Simulation summary

## SnGeSi2O8 [Pmmm]
PET-MAD-S 1.6 (machine-learned potential) results
V/N: 9 Å³/atom